{"formula": "o-HfO2", "sg": "Pca21", "case": "Nb_Hf center", "xc": "r²SCAN", "nearest-neighbour Nb–O distance, charge state -5 [Å]": 2.11, "distance of the Nb atom from the lattice site, charge -5 [Å]": 0.62}
{"formula": "hexagonal La2O3", "sg": "P-3m1", "case": "Nb_La center", "xc": "r²SCAN", "remark": "this charge state isn't settled", "nearest-neighbour Nb–O distance, charge state +3 [Å]": 1.89, "distance of the Nb atom from the lattice site, charge +3 [Å]": 0.41, "nearest-neighbour Nb–O distance, charge state 0 [Å]": 1.97, "distance of the Nb atom from the lattice site, charge 0 [Å]": 0.54}
{"formula": "tetragonal BaTiO3", "case": "Nb_Ti center", "xc": "DD-RSH-CAM", "remark": "the perfect host is probably unstable at 0 K", "nearest-neighbour Nb–O distance, charge state +1 [Å]": 1.86, "distance of the Nb atom from the lattice site, charge +1 [Å]": 0.07, "nearest-neighbour Nb–O distance, charge state 0 [Å]": 1.87, "distance of the Nb atom from the lattice site, charge 0 [Å]": 0.06}